First-principles data

At the DFT (r2SCAN) level, TaIrSi (P2₁/m, monoclinic) shows a mean interband ε2 from 800 to 2500 nm of 23. According to r²SCAN+rVV10, C15H17BrN2O4 (P21) has an electrons per atom (filled shells, N 2p) of 3.7, a band centre from the valence band top (filled shells, N 2p) of -5.07 eV, an electrons per atom (filled shells, Br 4p) of 5.1 and a band centre from the valence band top (filled shells, Br 4p) of -1.11 eV. At the DFT (r2SCAN) level, La2RuSi (Amm2) shows a shear modulus of 16.9 GPa, a Young's modulus of 46.4 GPa, a Poisson ratio of 0.37, a density of 6.70 g/cm³, a hydrostatic bulk modulus of 56.0 GPa and a universal anisotropy index of 1.7. At the DFT (r2SCAN) level, IrCuZn₂ (I4/mmm, tetragonal) shows an interband ε2 (0.5 eV) of 26, an interband ε2 (0.75 eV) of 26, an interband ε2 (1 eV) of 24, an interband ε2 (1.25 eV) of 23, an interband ε2 (1.5 eV) of 24 and an interband ε2 (2 eV) of 18. According to DFT (r2SCAN), FePt₄ (I4/m, tetragonal) has a resistivity times mean free path along worst axis of 10.3 ×10⁻¹⁶ Ω m² and a spin polarisation of current of 14 %. At the DFT (r2SCAN) level, Mo15Se19 (R-3c) shows an absorption of a small sphere in water (400 to 700 nm) of 9.1 μm²/μm³ and an absorption of a small sphere in water (700 to 1350 nm) of 5.1 μm²/μm³. At the DFT (r2SCAN) level, La₄Ni₂Zn₃ (P2/m, monoclinic) shows an interband ε2 (0.5 eV) of 91, an interband ε2 (0.75 eV) of 59, an interband ε2 (1 eV) of 44, an interband ε2 (1.25 eV) of 30, an interband ε2 (1.5 eV) of 22 and an interband ε2 (2 eV) of 19. At the r²SCAN+U level, Ba₂LaFeO₅ (P2₁/c, monoclinic) shows an energy of formation of -2.88 eV/atom.